Crystal & Space group & Theory & Volume [Å³ per atom] \\
\hline
Ca₂Sn₃As & #8 & DFT-r2SCAN & 27.1 \\
V₃Ru₂Ir & #12 & OFR2 & 13.4 \\